First-principles data

According to PBE-D3(BJ), CAN-type SiO2 at 300 K and 2.5 bar has an energy above the quartz form of 10.4 kJ/mol per T.